Calculated properties

formula  space group  case  measured  functional  remark  result
C49 hafnium disilicide (1 1 0)  -  d_slab = 3.6 Å  HfSi2 (Cmcm): work function 4.51 eV (298 K)  DFT-PBE  -  vacuum work function 3.3 eV
As1 B1 Ga1 Sb1  R3m  -  -  PBE+D3(BJ)  doubtful: it includes the strain energy of another functional's geometry  ΔH_f 0.1 eV/atom
ordered GaP0.5Sb0.5  R3m  neutral V_Ga defect (next to 1 P and 3 Sb), 32-atom simulation cell, with respect to the elemental phases  -  revPBE  doubtful: it includes the strain energy of another functional's geometry  E_form 0.8 eV
Se1 Te1 W1  P-6m2  Bi_W defect (next to 6 Te), -0.5% biaxial strain in the (0001) plane, 1/8 doping  -  PET-MAD-S 1.6 (machine-learned potential)  doubtful: it includes the strain energy of another functional's geometry  substitutional energy 3.2 eV
gallium(II) sulfide  R-3m  sheet, layer count 1  -  DFT (LDA)  -  electron affinity 4.1 eV
P1 Ru1 Sc1  P-62m  neutral V_Ru defect, 27-atom simulation cell, with respect to the elemental phases  -  DFT-PBEsol  doubtful: it includes the strain energy of another functional's geometry  E_form 1.5 eV
Al1 Ga4 In1 N6  P3m1  -  -  DFT-PBE  -  computed largest E_g near the Fermi energy 0.923 eV; computed E_gap (HOMO-LUMO) 0.923 eV
As1 In3 P2  P4mm  -  -  DFT-PBE  -  cell volume per atom 23 Å3/atom
fluorite-type cobalt disilicide  Fm-3m  -  -  DFT-PBEsol  -  N(E) within ~0.4 eV of E_F 0.364 states/eV per atom
PbBrI  R3m  sheet, 1 layer  -  DFT (LDA)  doubtful  ionization potential 6.6 eV
ordered Al0.75Ga0.25BNAs  P-6m2  -  -  MACE-MPA-0+D3(BJ) (machine-learned potential)  doubtful: it relaxed to a cell whose proportions differ from the given one's by over 8%  ΔH_f -0.1 eV/atom
TeSe2  C2  -  -  DFT (LDA)  doubtful: it relaxed to a cell whose proportions differ from the given one's by over 8%  computed E_gap 0.2 eV
moganite (silica)  C2/c  (0 0 1) facet, d_slab = 3.4 Å  SiO2 (amorphous): mean surface energy 0.259 J/m² (296 K, surface enthalpy, dried precipitated silica gel, heat of solution calorimetry)  BKS (force field)  doubtful  E_surf 1.9 J m⁻²
RuRh  R-3m  (11-20) surface, 5.3 Å film  -  DFT-PBEsol  -  N(E) within ~0.2 eV of E_F 1.517 states/eV per atom
δ′-LiAl3 (1 1 1)  Pm-3m  d_slab = 7.0 Å  -  DFT (r2SCAN)  -  vacuum work function 4.0 eV
Li2AgAu5  C222  -  -  MACE-MPA-0 (machine-learned potential)  -  VRH shear modulus G 27.70 GPa; Hill-averaged Young's modulus 75.35 GPa; highest phonon frequency at q = 0 for the cell used in the calculation 268.4 1/cm; excess enthalpy over a mechanical mixture of I4/mmm LiAg3 and I4/mmm LiAu3 -18.56 meV atom⁻¹; Voigt-Reuss-Hill Poisson ratio ν_VRH 0.360; polycrystalline longitudinal sound velocity 3.071 km/s
ordered InTe0.5Se0.5  R3m  sheet, number of layers: 2  -  HSE06@PBE  doubtful  ionization potential 5.4 eV
β-silicon nitride (0001)  -  d_slab = 4.4 Å  Si3N4 (phase not stated): mean surface energy 1.8 J/m² (clean powder)  PBEsol+D3  doubtful: it includes the strain energy of another functional's geometry  E_surf 3.4 J m⁻²
Co4 Fe5 Pd1  P4/mmm  Ru_Co defect (8-fold site), 12.5% Ru substitution  -  DFT-PBEsol  -  lattice constant a 2.781 Å; length of lattice vector c 15.06 Å; avg. dopant–NN distance (8 neighbors) 2.480 Å; volumetric strain based on volume per atom 1.971 %
Ni1 Pd1 Si2 (1 0 0)  Pmn2_1  d_slab = 8.5 Å  -  DFT-PBE  -  N(E) within ~0.2 eV of E_F 0.398 states/eV per atom
lithium osmate (11-20)  R-3c  d_slab = 7.6 Å  -  r²SCAN+rVV10  -  N(E) within ~0.2 eV of E_F 0.352 states/eV per atom
Mo1 Ni1 (0 0 1)  P4/nmm  d_slab = 10.9 Å  -  PET-OMat-S (machine-learned potential)  -  E_surf 3.4 J m⁻²
K1 Mn1 P1 (1 0 0)  P4/nmm  d_slab = 3.8 Å  -  DFT-PBE  not the ground state  N(E) within ~0.2 eV of E_F 0.569 states/eV per atom; spin polarization near the Fermi level -25.34 %; maximum local spin moment 2.990 μB
Co2 Ge2 Nd1 (1 0 1)  I4/mmm  d_slab = 7.3 Å  -  DFT-PBEsol  not the ground state  E_surf 1.7 J m⁻²
Al3 As1 Sb2 (11-20)  P3m1  d_slab = 4.2 Å  -  hybrid DFT (HSE06)  -  electron affinity 3.5 eV
YGaO3  R3c  -  -  WC  -  average electron effective mass 0.45 m₀
S1 Se5 Sn3  Cm  sheet, number of layers: 2  -  DFT (LDA)  doubtful  electron affinity 5.5 eV
Co1 Ge1 Mg1 O4  Imma  neutral Mg_Co defect, supercell size: 28 atoms  -  BLYP  -  total spin magnetic moment of the cell 3 μB; maximum local spin moment 2.529 μB
ordered Cd0.5Zn0.5S0.5Se0.5  P3m1  Cu_Zn defect, 1 in every 9 substituted  -  hybrid DFT (HSE06)  doubtful  total spin magnetic moment of the cell 1 μB; maximum local spin moment 0.153 μB
B6 N5 P1  -  sheet  -  DFT-PBEsol  -  ionization potential 5.3 eV
Y3AlN4  R-3m  (11-20) surface, 6.7 Å film  -  DFT (r2SCAN)  -  electron affinity 1.7 eV
C1 Ge1 Si2  P3m1  As_C defect, 1 in every 9 substituted  -  rVV10  doubtful: it includes the strain energy of another functional's geometry  substitutional energy -0.8 eV